Calculated properties

Within SevenNet-l3i5 (machine-learned potential), Ti5S4Se6 (space group No. 8) (Cm atomic arrangement with 50% mixed pairs) (remark: doubtful: it includes the strain energy of another functional's geometry) is found to have an energy relative to the C2/m order with 53% unlike pairs of -1.366 meV/atom.